Al3Te5 in Pmma, orthorhombic, (100) surface plane; DFT (r2SCAN) (remark: may be polar); specific surface energy: 0.61 J m-2
NbPtGe in Pnma, orthorhombic, (111) surface plane; DFT (r2SCAN) (remark: perhaps lowered by a distortion); specific surface energy: 1.55 J m-2
SrMg2Si2 in I4/mmm, (102) surface; DFT (r2SCAN); specific surface energy: 0.84 J m-2
CuSi4O8N2Cl in P21/m, (001) surface; r2SCAN+rVV10; specific surface energy: 0.11 J m-2
Ac2InGe2 in P4/mbm, tetragonal, (201) surface plane; DFT (PBEsol); specific surface energy: 0.84 J m-2
Zn4Al2Te5 in I41/amd, (101) surface; r2SCAN+rVV10; specific surface energy: 0.56 J m-2
BaSr3In6Ga2Ge15 in R3, rhombohedral, (12-32) surface plane; DFT (r2SCAN) (remark: perhaps lowered by a distortion); specific surface energy: 0.71 J m-2
In2Te5(I), (023) surface plane; r2SCAN+rVV10 (remark: may be polar); specific surface energy: 0.34 J m-2
HfIrSn in F-43m, cubic, (100) surface plane; DFT (r2SCAN); specific surface energy: 1.70 J m-2
anatase TiO2 in I41/amd, (101) surface; DFT (r2SCAN); specific surface energy: 0.67 J m-2 [experiment: TiO2 (anatase, I41/amd): mean surface energy = 0.74 J/m² (anhydrous surface)]
RbAuZn2 in R3m, rhombohedral, (01-15) surface plane; DFT (r2SCAN); specific surface energy: 0.55 J m-2
Y2S3 in C2/m, (10-2) surface; DFT (r2SCAN); specific surface energy: 0.51 J m-2